* tetragonal Ruddlesden-Popper Sr3Hf2O7 in I4/mmm: DFT-r2SCAN cell volume per atom 15 A^3/atom
* Hf₃ZrSe₅Te₃ in Pm, No. 6, ε_biax = -1.5% in the (001) plane: PBE+D3(BJ) strain energy Es 3.902 meV atom⁻¹, average in-plane stress (tensile positive) -1.619 GPa
* InGaAl₂N₄ in P4̄2m, No. 111, under +6.75% shear between [110] and [001]: DFT-PBEsol strain energy Es 22.18 meV atom⁻¹, tangential stress 8.909 GPa
* La₃Al in Pm3̄m, No. 221: DFT (LDA) (remark: doubtful) mean carrier speed at the Fermi energy 3.099 10⁵ m/s
* Sb₂S₂Te in I4/mmm, No. 139: PBE+D3(BJ) (remark: doubtful) D(E) averaged from about 0.2 eV below to about 0.2 eV above EF 0.137 states/eV per atom
* MoSiC₂ in P3m1, No. 156, ε_biax = +0.8% in the (0001) plane: DFT-PBE lattice constant a 3.143 Å, lattice parameter c 5.549 Å, density ρ 5.178 g/cc, mean NN distance 1.945 Å, min. C–1NN distance 1.901 Å, distance from carbon to the furthest atom in its first coordination sphere 2.116 Å
* Sn₂GeS₆, two-dimensional (2D) nanosheet: DFT-PBE lattice constant a 6.258 Å, mean NN distance 2.483 Å, out-of-plane distance between the outermost atoms 2.899 Å
* GaGe₁₁ in Cm, No. 8: PET-MAD-S 1.6 (machine-learned potential) (remark: doubtful: it relaxed to a cell whose proportions differ from the given one's by over 8%) VRH shear modulus G 27.94 GPa, modulus of elasticity (Hill average) 72.55 GPa, isotropic Poisson ratio (VRH) 0.298, polycrystalline P-wave velocity 3.902 km/s, transverse elastic wave velocity in the polycrystal 2.092 km/s, Debye temperature (elastic) 261.4 K